r2SCAN, at 300 K with vibrations gives Zr₄TlC₂ (space group Cmcm) a r2SCAN volume at room temperature including vibrational effects of 17.63 Å3/atom.